Calculated properties

Formula; Space group; Method; Remark; Result
AgCd2GaS4 (100)/ScPdSb (110) junction; -; r2SCAN+rVV10; -; "work of separation 1.30 J/m²; shortest distance across 2.48 Å; interface dipole 0.753 eV"
HoTl (111)/rock-salt NbN (100) junction, lattice match 2; -; r2SCAN+rVV10; -; "work of separation 1.83 J/m²; shortest distance across 2.23 Å; contact potential -0.276 eV"
P4/mmm BaNb4O6(100) on F-43m ZnS(110); -; r2SCAN+rVV10 with HSE06 band edges; this method failed a lab check: a barrier's change between two metals on one substrate; "electron barrier 0.998 eV; hole barrier 2.41 eV"
Ru (0001)/Bi2Ir2O7 (111) junction; -; r2SCAN+rVV10; -; "work of separation 3.19 J/m²; shortest distance across 2.05 Å; contact potential 1.17 eV"
bilayer of MgAl2S4; -; r2SCAN+rVV10; this method failed a lab check: work of separation; work of separation 0.240 J/m²
In0.125Al0.25Ga0.625Sb/In0.6875Al0.3125As0.625Sb0.375, (001) orientation, at the in-plane lattice constant of AlAs0.0625Sb0.9375; -; HSE06 with spin–orbit coupling; -; "electron barrier from the first layer into the second -0.545 eV; hole barrier from the first layer into the second 0.350 eV; calculated first layer's gap 0.804 eV; calculated second layer's gap 0.609 eV"
SnO2 (100) covered by CaF2 (111); -; r2SCAN+rVV10 with HSE06 band edges; -; "valence offset (film less substrate) -1.76 eV; conduction offset (film less substrate) 4.88 eV"
La2Pd2O5 (100) covered by SrZnO2 (001); -; r2SCAN+rVV10 with HSE06 band edges; -; "valence offset (film less substrate) -0.793 eV; conduction offset (film less substrate) 0.201 eV"
Ni2BaSi2; Cmcm; DFT-r2SCAN; -; "density 5.23 g/cm³; energy above competing phases -36 meV/atom; cohesive energy 4.73 eV/atom; states at Fermi level 0.31 per eV per atom"
Si0.96875Ge0.03125/Si0.46875Ge0.4375Sn0.09375 on Ge(110); -; HSE06 with spin–orbit coupling; -; "electron barrier from the first layer into the second 0.349 eV; hole barrier from the first layer into the second -0.307 eV; calculated first layer's gap 0.809 eV; calculated second layer's gap 0.851 eV"
Zr3GeO8 (001)/BeSe (110) junction, lattice match 2; -; r2SCAN+rVV10; -; "work of separation 1.42 J/m²; shortest distance across 1.56 Å"
CuInS2 (110) covered by YScO3 (100); -; r2SCAN+rVV10 with HSE06 band edges; -; "valence offset (film less substrate) -2.50 eV; conduction offset (film less substrate) 2.61 eV"
tetragonal BaTiO3 (100) covered by Ca2PI (10-14); -; r2SCAN+rVV10 with HSE06 band edges; -; "valence offset (film less substrate) 3.08 eV; conduction offset (film less substrate) 2.13 eV"
MoB (001) deposited on InSb (100), lattice match 2; -; r2SCAN+rVV10 with HSE06 band edges; this method failed a lab check: a barrier's change between two metals on one substrate; "electron barrier 0.0221 eV; hole barrier 0.0666 eV"
Ta5Si3 (211) deposited on Ba2OTe (001); -; r2SCAN+rVV10 with HSE06 band edges; this method failed a lab check: a barrier's change between two metals on one substrate; "electron barrier 0.602 eV; hole barrier 1.81 eV"
bilayer with ZrSe3 on top of HgI2; -; r2SCAN+rVV10 with HSE06 band edges; this method failed a lab check: barrier for holes; hole barrier from the lower sheet into the upper -0.672 eV
Cu3Au (100) deposited on SrO (100); -; r2SCAN+rVV10 with HSE06 band edges; this method failed a lab check: a barrier's change between two metals on one substrate; "electron barrier 2.54 eV; hole barrier 2.24 eV"
ZnTe/Al0.4375Ga0.5625As0.3125Sb0.6875, (110) orientation, at the in-plane lattice constant of Hg0.25Mg0.75Se; -; HSE06 with spin–orbit coupling; -; "hole barrier from the first layer into the second -0.408 eV; calculated first layer's gap 2.02 eV; calculated second layer's gap 1.16 eV"
4H-SiC with an amorphous NbO1.52N0.65 overlayer; -; r2SCAN with hybrid band edges; "a learned potential made the glass; this method failed a lab check: barrier for electrons"; electron barrier -0.576 eV
Ba2MgWO6 (110)/AgAlSe2 (110) junction; -; r2SCAN+rVV10; -; "work of separation 0.845 J/m²; shortest distance across 1.79 Å; interface dipole -1.40 eV"
Mg (0001) deposited on BP (111)A, lattice match 3; -; r2SCAN+rVV10 with HSE06 band edges; this method failed a lab check: a barrier's change between two metals on one substrate; "electron barrier 1.17 eV; hole barrier 0.785 eV"
bilayer with ZrSeS on top of MoSeTe; -; r2SCAN+rVV10 with HSE06 band edges; "unreliable, as it has next to no gap; this method failed a lab check: barrier for holes"; hole barrier from the lower sheet into the upper 1.11 eV
GaAs (110) covered by BaZnO2 (01-12); -; r2SCAN+rVV10 with HSE06 band edges; -; "valence offset (film less substrate) -1.87 eV; conduction offset (film less substrate) 0.806 eV"
BaO (100) covered by AgCl (100); -; r2SCAN+rVV10 with HSE06 band edges; -; "valence offset (film less substrate) 0.873 eV; conduction offset (film less substrate) 0.00493 eV"